Calculated properties

Ga₃AlP₃N in #38 by PET-OMAD-S (machine-learned potential) → K_0 94 GPa
Ga₆AlBi₇ in #160 by GGA-PBEsol → K_0 42 GPa
TiMnRhGe in F-43m by DFT-LDA → K_0 243 GPa
InAl5P6 in C222 by HSE → K_0 87 GPa
SrGaAlS4 in P4/nbm by PET-OMAD-S (machine-learned potential) → K_0 38 GPa
GaAl2B2As5 in R3m by PET-OMat-S (machine-learned potential) → K_0 79 GPa
NaLiCdSnTe4 in I-4 by PET-MAD-S 1.6+D3(BJ) (machine-learned potential) → K_0 25 GPa
Pb₃ZnSeTe₃ in #38 by GGA-PBEsol → K_0 33 GPa